Within r2SCAN+rVV10, tetragonal Bi₄Ba₆O [No. 128] is found to have an elongation of the equilibrium crystal habit of 1.09, an ECS flatness of 1, a weighted surface energy of the Wulff shape of 0.52 J m-2, a formation energy at a particle size of 5 nm of -1.243 eV per atom, a sphericity Ψ of the equilibrium particle shape of 0.96 and an area fraction of {001} facets in the Wulff shape of 0.0 %.
Within DFT (r2SCAN), tetragonal Ho₃LiSe₄ [No. 139] is found to have an elongation of the equilibrium crystal habit of 1.01, an ECS flatness of 1, a weighted surface energy of the Wulff shape of 0.55 J m-2, a formation energy at a particle size of 5 nm of -1.882 eV per atom, a sphericity Ψ of the equilibrium particle shape of 0.81 and an area fraction of {001} facets in the Wulff shape of 33 %.
Within r2SCAN+rVV10, tetragonal Ti₄ON [No. 109] is found to have an elongation of the equilibrium crystal habit of 1, an ECS flatness of 1.15, a surface area fraction of the dominant form on the equilibrium crystal shape of 62 %, a weighted surface energy of the Wulff shape of 2.33 J m-2, a formation energy at a particle size of 5 nm of -1.521 eV per atom and a sphericity Ψ of the equilibrium particle shape of 0.93.